First-principles data

Q: What does GGA-PBE give for ordered In0.5Al0.5Bi [P-4m2]?
A: The V/N is 37 A^3/atom.

Task: estimate the PBE+SOC result for RbLiSO [P3m1].
Answer: CBM effective mass 0.92 m₀

Q: What does GGA-PBEsol give for Fe3Sb [Pm-3m]?
A: The magnetic moment per atom is 1.8 Bohr magnetons per atom.

Q: What does PET-OMat-S (machine-learned potential) give for huntite-type LaFe3B4O12 ((0001) plane strained biaxially by +1.5%, remaining dimensions unchanged) (remark: not the ground state)?
A: The energy difference ΔE with respect to the unstrained lattice is 6.580 meV/atom and the mean in-plane stress σ_∥ (positive = tensile) is 6.429 GPa.

Task: estimate the AM05 result for Mo2CoNiSi2 [R-3m].
Answer: electronic DOS in a window of about ±0.2 eV centered on the Fermi energy 1.092 states/eV per atom, spin polarisation of the electronic states near the Fermi level 16.06 % and maximum atom-resolved spin moment 0.674 Bohr magnetons

Q: What does r2SCAN+D3(BJ) give for ordered InTe0.125S0.125Se0.75 [Cm] ((100) plane strained biaxially by +1.6%, remaining dimensions unchanged)?
A: The CBM effective mass is 0.11 m₀.

Q: What does BLYP give for ordered Mg0.5Zn0.5GeO3 [R3] (lattice fixed to that of MgZnSn2O6)?
A: The computed minimum direct band gap is 1.119 eV.

Q: What does LDA give for AuCuSn2 [P-3m1] (uniaxial strain ∥ [1-100]: -0.75%)?
A: The computed bandgap is 0.0 eV.

Measurements on SiC (phase not stated) find an electron mass of 0.6 m_e (mean value).
Task: estimate the GGA-PBE result for 14H-SiC.
Answer: CBM effective mass 0.47 m₀

Task: estimate the MACE-MPA-0 (machine-learned potential) result for YLuO3 [P-3m1].
Answer: minimum optical phonon frequency ω_min at the Γ point (imaginary modes negative) 63.77 cm-1

Q: What does EAM (force field) give for Ta2WCo9 [R3m] (uniaxial strain ∥ [0001]: +1.5%)?
A: The energy difference ΔE with respect to the unstrained lattice is 2.242 meV/atom and the longitudinal stress in uniaxial tension (+) or compression (−) is 3.904 GPa.

Task: estimate the PET-OMat-S (machine-learned potential) result for MgSnO2 [R3m].
Answer: V/N 16 A^3/atom

Q: What does GGA-PBEsol give for a nanosheet of ordered InTe0.25Se0.25S0.5?
A: The computed bandgap is 1.2 eV.

Task: estimate the GGA-PBEsol result for MnFeCo2Ni4 [Pmm2].
Answer: formation enthalpy 0.0 eV/atom

Task: estimate the GGA-PBEsol result for Ge2Si [C2/m].
Answer: bulk elastic modulus 77 GPa

Task: estimate the r²SCAN result for Mo3CB2 [Amm2] (lattice fixed to that of Ta3CB2).
Answer: average distance from each atom to its closest neighbor 1.969 angstrom and mean first-shell distance ⟨R⟩ for the Mo site 2.379 angstrom